* Cr₃Fe in Fm-3m: PBE (remark: not the ground state) density 7.692 g/cm³, mean distance to the nearest neighbour 2.458 Å, lattice constant a 5.677 Å, mean distance from Cr to its 8 nearest neighbours 2.458 Å, mean distance from Fe to its 8 nearest neighbours 2.458 Å
* PbNCSCl in P21/m: rev-vdW-DF2 density 4.829 g/cm³, mean distance to the nearest neighbour 1.934 Å, lattice constant a 5.726 Å, lattice constant b 4.200 Å, lattice constant c 8.741 Å, β of the conventional cell 100.3 °
* Sn3Si5GeC9 in P31m: PBEsol density 5.067 g/cm³, mean distance to the nearest neighbour 1.928 Å, lattice constant a 5.649 Å, lattice constant c 8.032 Å, mean distance from Si to its 4 nearest neighbours 1.940 Å, mean distance from Ge to its 4 nearest neighbours 2.020 Å
* AgCuAl₄ in Cmme: PBEsol density 4.841 g/cm³, mean distance to the nearest neighbour 2.576 Å, lattice constant a 5.094 Å, lattice constant b 8.623 Å, lattice constant c 8.725 Å, mean distance from Ag to its 10 nearest neighbours 2.692 Å
* ordered Cs₀.₅Rb₀.₅O₃Cl in R3m: PBE density 3.048 g/cm³, mean distance to the nearest neighbour 1.840 Å, lattice constant a 6.239 Å, mean distance from Rb to its 9 nearest neighbours 3.191 Å, mean distance from Cs to its 9 nearest neighbours 3.258 Å
* SnSi₅Ge₃C₃ in Pm: PBEsol density 4.379 g/cm³, mean distance to the nearest neighbour 2.057 Å, lattice constant a 6.149 Å, lattice constant b 3.588 Å, lattice constant c 9.122 Å, β of the conventional cell 104.8 °
* MgZn₂ in Cmcm: PBEsol density 5.262 g/cm³, mean distance to the nearest neighbour 2.659 Å, lattice constant a 9.440 Å, lattice constant b 4.791 Å, lattice constant c 4.328 Å, mean distance from Zn to its 12 nearest neighbours 2.838 Å [experiment: MgZn2 (η', distorted Ni2In (B8_2) type, P21/m): density 4.34 g/cm³ (density from lattice constants, precipitate in Al-Zn-Mg alloy, electron diffraction)]
* B₄P₃N in P-43m: PBEsol density 3.108 g/cm³, mean distance to the nearest neighbour 1.781 Å, lattice constant a 4.313 Å, mean distance from N to its 4 nearest neighbours 1.689 Å, mean distance from P to its 4 nearest neighbours 1.934 Å